Simulation summary

Within r²SCAN+U, Na6PuO6 [R-3, rhombohedral] is found to have a local magnetic moment on Pu of 2.20 Bohr magnetons and a local magnetic moment on O of -0.09 Bohr magnetons.